Simulation summary

crystal & space group & case & functional & WF [eV] \\
\hline
D019 Fe3Ga & - & (21-30) face & r2SCAN & 4.32 \\
Sc2NiAs & P21/m & (111) face & r2SCAN+rVV10 & 3.68 \\
Fe8Co & I4/mmm & (310) face & r2SCAN & 4.00 \\
AuSi & Cmcm & (001) face & PBEsol & 5.16 \\